ZrTa5C6 [C2/m, no. 12], isolated Br impurity
functional: DFT-r2SCAN
ΔH_sol(Br on C site): 4.41 eV
enthalpy of solution of Br substituting for C at the solubility limit: 6.05 eV
ΔV per Br-for-C substitution: 16.1 Å³